compound & symmetry & theory & result \\
\hline
ScNiRuZn & #47 & r2SCAN & electron occupation of the 3d subshell per zinc atom 9.9; E$_{F}$-referenced center of mass of the occupied Zn 3d partial DOS -6.94 eV \\
SrPt2SnSi & P4/nmm & r2SCAN & average volume per atom 20.5 Å³ per atom \\
Ba$_{3}$GdFe$_{2}$O$_{9}$ & #156 & r²SCAN+U & E$_{hull}$ 11 meV per atom; volumetric mass density 6.42 g/cc \\
ScPd$_{2}$Pb & #225 & r2SCAN & shortest Pd–Pb distance 2.87 Å; shortest Sc–Pd distance 2.87 Å \\
CdZn4Te4Se & Imm2 & r²SCAN+rVV10 & electron effective mass 0.12 mₑ \\
BiAuBr$_{6}$ & #2 & r2SCAN & E$_{g}$ (r2SCAN, no SOC) 1.37 eV \\
CsNp(AsO4)2 & P-3 & r2SCAN & on-site magnetic moment m_Np 1.84 μB \\
Mn$_{3}$GeO$_{4}$ & #31 & r²SCAN+U & maximum sphere-projected spin moment 3.87 μB; E(best non-AM order) − E(best AM order) -12 meV per magnetic atom \\